1. an isolated pair of neutral Al and Cu atoms, lowest electronic state found, classical scattering by the repulsive part of the potential, by centre-of-mass energy: scalar-relativistic PBE0 (remark: not checked against measurements) σMT(E = 100 eV) 2.84 Å², σMT(E = 300 eV) 1.72 Å², σMT(E = 1000 eV) 0.841 Å², σMT(E = 3000 eV) 0.388 Å²
2. gas-phase ion-pair formation e⁻ + Fe(acac) → Fe⁺ + acac⁻ + e⁻, acac: acetylacetonato: B2GP-PLYP-D3(BJ)//ωB97X-D3(BJ) (remark: not checked against measurements; a ground state's spin is unsure) 0 K thermochemical threshold energy 8.45 eV
3. InGaZnO4 in a low-density amorphous state at 5.53 g/cm³, O atom (of a hydroxyl; neighbours Zn at 2.12 Å (which has 4 O), In at 2.17 Å (5 O), In at 2.21 Å (6 O); H at 0.986 Å; 0.99 Å from the defect) at interstitial H (charge +1; as a hydroxyl; nearest metals In at 2.5 Å, Zn at 2.6 Å, In at 2.6 Å, Zn at 2.7 Å and Ga at 2.9 Å): HSE06 ΔSCF on r2SCAN geometries (remark: a learned potential made the glass; includes a lasting rearrangement of the glass; without the cell's charged background, about 0.2 eV higher per unit of positive charge) O 1s XPS binding energy shift vs. the mean over O atoms in the defect-free film 1.46 eV
4. ZnO (wurtzite), (0001) film, +2% biaxial strain, homogeneous polarization switching via the h-BN-like structure: GGA-PBEsol Ps along c (ΔP/2) 77.3 μC/cm²
5. electron-impact ion-pair formation from gas-phase RhI(CO)2 giving Rh(CO)2⁺ and I⁻: PBE0-D3(BJ)//ωB97X-D3(BJ) (remark: not checked against measurements; a ground state's spin is unsure) 0 K thermochemical threshold energy 7.55 eV
6. B-Ta2O5 (C2/c), B interstitial: r²SCAN shortest B–O bond length, q = +3 1.38 angstrom, shortest B–O bond length, q = +2 1.37 angstrom
7. a-InZnO (In:Zn = 1:5), O atom (bonded to 4 Zn; 3.05 Å from the defect) at interstitial H (charge -1; as H on metal; nearest metals Zn at 1.6 Å, Zn at 1.7 Å, Zn at 2.7 Å, Zn at 2.8 Å and In at 2.8 Å): r²SCAN (remark: such values missed their lab check; a learned potential made the glass; usually not the lowest form at this charge) ¹⁷O quadrupolar coupling constant C_Q 2.32 MHz, electric-field-gradient (EFG) asymmetry η 0.67
8. otherwise H-terminated Si(001)-(2×1), reaction GeH3Cl(g) → GeH3* + Cl* (dissociative adsorption) at the two atoms of one dimer (bare Si and bare Si), cell area 2.36 nm²: HSE06-D3(BJ)//r2SCAN+rVV10 (remark: its k-points omit Γ, so the gap may be too wide) calculated pre-reaction bandgap of the thin slab with surface states included 1.56 eV, energy of the slab's highest occupied state with respect to vacuum prior to reaction -5.34 eV, slab LUMO energy relative to vacuum before the reaction step -3.78 eV, calculated thin-slab Eg at the TS including surface states 2.03 eV, calculated HOMO–LUMO gap of the thin slab with adsorbed reaction products (including surface states) 2.40 eV
9. AlWB MAB phase, (001) single crystal, in-plane transport perpendicular to [100], fully diffuse surface scattering (p = 0): r2SCAN + a Boltzmann size-effect model (remark: not checked against measurements; its bulk resistivity comes from a calculation that missed its lab check) resistivity at 295 K for a film thickness of 5 nm 114 μΩ-cm, resistivity at 295 K for a film thickness of 10 nm 85.8 μΩ-cm, resistivity at 295 K for a film thickness of 20 nm 70.8 μΩ-cm
10. Yb-doped polar orthorhombic ZrO2 (Pca2₁) with Yb on 6.25% of cation sites and charge-compensating vacancies on 1.56% of O sites, stress-free, Zr30Yb2O63 SQS supercell, one configuration: GGA-PBEsol (remark: not checked against measurements) lattice parameter a 5.262 angstrom, lattice parameter b 5.063 angstrom, lattice parameter c 5.095 angstrom
11. FeCl2(10-14), reaction Fe* + 2 Cl* + CO(g) → Fe vacancy + FeCl2(CO)(g) at a top Fe atom (originally bonded to 5 Cl), 1.50 nm² cell: r2SCAN+rVV10 (remark: not checked against measurements; includes a rearrangement of the surface; the vacancy's form may be peculiar to r2SCAN+rVV10) net reaction energy per atom removed 1.46 eV
12. WO(C2H5)Cl3(a) → WO(C2H4)Cl3(a) + H(a) on the W(110) facet: RPBE//rev-vdW-DF2 (remark: this method puts whole depositions too far uphill; a bond is so stretched that an adsorbate may be little more than its pieces) reaction energy relative to isolated adsorbed species, without coadsorbate interactions -0.44 eV
13. bare TiN(100) surface, ordered monolayer of the phosphonic acid C8H19O3P (R-PO(OH)2 → RPO3* + H2, R = octyl), molecules packed at 4.48 per nm², 2 to a cell: BEEF-vdW on rev-vdW-DF2 geometries (remark: not checked against measurements) monolayer formation energy per molecule from the uncoated substrate and the vapor (negative values favorable) -2.66 eV, φ (uncoated substrate) 3.14 eV
14. adsorbate-free Si0.5Ge0.5(100) with p(2×2) dimer buckling, SiH3Cl adsorbed, surface cell area 1.22 nm²: transition-state theory on rev-vdW-DF2//r2SCAN+rVV10 (remark: not checked against measurements; one random arrangement of the alloy) activation energy for molecular desorption from the Arrhenius equation at 250 °C 0.31 eV, log10 of the molecular desorption rate constant in s⁻¹ at 150 °C 11.5, log10 of the molecular desorption rate constant in s⁻¹ at 250 °C 12.2, log10 of the molecular desorption rate constant in s⁻¹ at 350 °C 12.7, log10 of the molecular desorption rate constant in s⁻¹ at 450 °C 13.0
15. amorphous form of Ga2O3, Ga atom (bonded to 4 O; to 5 O without the defect; 3.86 Å from the defect) at an O vacancy (charge 0; the missing O was bonded to 3 Ga; nearest metals Ga at 1.2 Å, Ga at 1.9 Å, Ga at 2.5 Å, Ga at 3.3 Å and Ga at 3.4 Å): HSE06 on r2SCAN geometries (remark: such values missed their lab check; a learned potential made the glass; includes a lasting rearrangement of the glass) C_Q(⁷¹Ga) -27.7 MHz
16. F_O in amorphous In-Ga-Zn-O (In:Ga:Zn = 3:2:1), O site coordinated by one Ga (1.91 Å), two In (2.17, 2.21 Å) and one Zn (2.24 Å) in the pristine host: HSE06 (relaxed in HSE06) (remark: a learned potential made the glass; not checked against measurements; one site in one model) ΔE_rxn of O vacancy filling (½F2 reference, charge 0 → +1, EF = EC, negative when favored) -4.84 eV, ΔE_rxn of O vacancy filling (½F2 reference, charge +2 → +1, EF = EC, negative when favored) -4.04 eV
17. third transition state in the aqueous cleavage of the Si-O bond of SiF2-O in the ring SiF2O(SiH2O)2 (a cluster model of strained SiO2) by H3PO4, 3 further explicit waters, etchant at 1 mol/L, associative path; at this point: Si-O breaks: ωB97M-V/SMD//B3LYP-D4 WBI of the Si–O bond to the leaving group 0.29, IAO charge on the central Si atom 2.01 e, charge of the departing O atom in the intrinsic atomic orbital basis -0.87 e
18. gas-phase ion-pair formation e⁻ + BH2(iPr) → BH(iPr)⁺ (rearranged) + H⁻ + e⁻: CCSD(T)//ωB97X-D3(BJ) (remark: not checked against measurements) 0 K thermochemical threshold energy 10.40 eV
19. hydroxylated m-ZrO2(-111) surface (4.5 bridging OH/nm²), reaction O-H* + RuCpEt(CO)2 → O-Ru(C5H5)(CO)2* + C2H6 (RuCpEt(CO)2 = dicarbonyl(cyclopentadienyl)(ethyl)ruthenium), in-plane cell area 1.33 nm², pressure of the gas 10 Pa: transition-state theory on rev-vdW-DF2//r2SCAN+rVV10 (remark: this method missed its lab check on sticking probabilities; the saddle may be that of another motion; with estimated vibrations) log₁₀ of the net reaction rate per surface site (s⁻¹) at 150 °C, side reactions ignored -12.8, log₁₀ of the net reaction rate per surface site (s⁻¹) at 250 °C, side reactions ignored -10.5, log₁₀ of the net reaction rate per surface site (s⁻¹) at 350 °C, side reactions ignored -8.9, log₁₀ of the net reaction rate per surface site (s⁻¹) at 450 °C, side reactions ignored -7.8
20. monoclinic (P21/c) HfO2 with Zr on 50% of the cation sites, stress-free, one quasi-random Hf16Zr16O64 cell: r²SCAN calculated energy gap (counting any defect levels) 4.29 eV
21. Ti5Si3 (P63/mcm), Ti antisite on the Si site: r2SCAN + dilute-defect thermodynamics (remark: not checked against measurements) effective defect formation energy in the stoichiometric compound at low temperature 1.61 eV
22. α-AlF3(01-12) at its fivefold-coordinated site, ligand transfer F* + SiHCl(CH3)2 → Cl* + SiHF(CH3)2, which hands Cl to a top Al atom (originally bonded to 5 F), 1.92 nm² supercell: rev-vdW-DF2//r2SCAN+rVV10 (remark: not checked against measurements) adsorption energy of the unreacted molecule (negative = exothermic) -0.93 eV, ΔE_rxn (separated reactants → adsorbed products, before desorption) -0.71 eV
23. monoclinic HfO2, complex of a N substitutional on O and a Sr substitutional on Hf, charge -1, at a 3-fold site of O, C1 symmetry, local vibrational mode: the only one: r²SCAN (remark: its lab check passed, but had no case like this; may lie within the host's longitudinal optical band) harmonic wavenumber ν̃ 853 cm-1, harmonic vibrational frequency with the defect's ¹⁴N replaced by ¹⁵N 835 cm-1
24. rutile TiO2 supercell (16 formula units) containing 1 oxygen vacancy and 1 Be substituting for Ti, lowest-energy configuration found, relaxed to zero stress, space group P1, parent rutile axes with a ≤ b: r2SCAN+rVV10 (remark: this method missed its lab check; the rutile cell is partly reconstructed; the rutile cell can't hold a distortion that may lower it; the cell is polar, so this may be a frozen ferroelectric's response; undoped rutile TiO2 comes out much too soft) soft-mode frequency ωs in the a direction 77 cm-1, soft-mode frequency along the b axis 77 cm-1, c-axis soft-mode frequency 69 cm-1, soft-mode dielectric strength normalised to the sum over all polar phonons (E ∥ a) 0.16, b-axis soft-mode contribution normalized to the b-axis ionic dielectric constant 0.16, soft-mode fraction of the ionic dielectric tensor component ε_ion,cc 0.48
25. gas-phase reaction HfF2(OH)2 → HfF2(OH) + OH: ωB97M-V//PBE0-D3(BJ) (remark: not checked against measurements) bond dissociation energy at 298 K (as an enthalpy) 550.8 kJ/mol, ΔrG (298 K, 1 bar) 508 kJ/mol, ΔrG (500 K, 1 bar) 479 kJ/mol, ΔrG (700 K, 1 bar) 452 kJ/mol
26. amorphous In-Ga-Zn oxide (In:Ga:Zn = 4:2:3), O atom (bonded to 1 In, 1 Ga and 1 Zn at 1.95 to 2.11 Å), defect-free, quenched sample 1: LAK on r2SCAN geometries (remark: such values missed their lab check; a learned potential made the glass) ¹⁷O quadrupolar coupling constant C_Q 4.03 MHz
27. AlN(10-10), with one NH2 on each top Al and one H on each top N, after replacing 1.1 NH2 per nm² by F, reaction NH2(surface) + 1/2 F2(g) → F(surface) + 1/2 N2(g) + H2(g), 0.93 nm² supercell: HSE06//r2SCAN+rVV10 (remark: not checked against measurements) coverage-averaged reaction energy, 0 → this coverage -3.27 eV
28. gas-phase ion-pair formation e⁻ + HfCpH → HfH⁺ + Cp⁻ + e⁻: B2GP-PLYP-D3(BJ)//ωB97X-D3(BJ) (remark: not checked against measurements; a ground state's spin is unsure; a structure keeps a stray imaginary mode) 0 K thermochemical threshold energy 9.61 eV
29. H-transfer step H2O(ad) + hfac(ad) → OH(ad) + hfacH(ad) on the (211) facet of Rh, Hhfac: hexafluoroacetylacetone (enol), hfac: hexafluoroacetylacetonate: optB88-vdW//rev-vdW-DF2 (remark: the same calculation in rev-vdW-DF2 missed its lab check) transition-state energy relative to the separately adsorbed reactants 0.39 eV
30. hydrogen-covered Si(001)-(2×1) surface, apart from the reaction site, with one arsenic atom directly underneath that site, reaction SiH2Cl2(g) → SiH2Cl* + Cl* (dissociative adsorption) at the two atoms of one dimer (bare Si and bare Si), 2.36 nm² supercell: r2SCAN+rVV10 d(Si–Si) at the TS (bond formed) 2.69 angstrom, TS distance between the Cl and Si atoms that become bonded 4.34 angstrom, R(Si-Cl) in the transition-state geometry, bond broken 2.10 angstrom, lower bound on the TS imaginary frequency 33 cm-1
31. a-SiO2 surface, F surface density 4.1 nm⁻², ligand transfer F* + SiCl4 → Cl* + SiFCl3, which hands Cl to a top Si atom (originally bonded to 3 O and 1 F), 1.45 nm² supercell: ωB97M-V//r2SCAN+rVV10 (remark: not checked against measurements; one patch of a glass that a learned potential made) adsorption energy of the unreacted molecule (negative = exothermic) -0.57 eV, reaction energy from the separated reactants to the separated products 0.02 eV, ΔE_rxn (separated reactants → adsorbed products, before desorption) -0.22 eV, energy change on desorption of the gaseous product 0.24 eV
32. Cu (111), bare, reaction Ru(tmm)(CO)3 → Ru(tmm)(CO)2* + CO* (Ru(tmm)(CO)3 = tricarbonyl(trimethylenemethane)ruthenium) at a full inhibitor layer of 1-octanethiol (bound by OctSH → C8H17S* + ½ H2; 6.1 per nm²), surface cell area 1.48 nm²: rev-vdW-DF2//r2SCAN+rVV10 (remark: not checked against measurements; a surface atom is drawn up, over an unknown barrier; an inhibitor lifts off the surface, over an unknown barrier; from a constrained structure, not a true saddle; includes a rearrangement of the surface; the inhibitors move aside, over an unknown barrier) apparent activation energy relative to the separated reactants 5.01 eV, activation barrier relative to the adsorbed state 5.29 eV, ΔETS = ETS(with inhibitor) − ETS(without inhibitor), best site on each surface 5.08 eV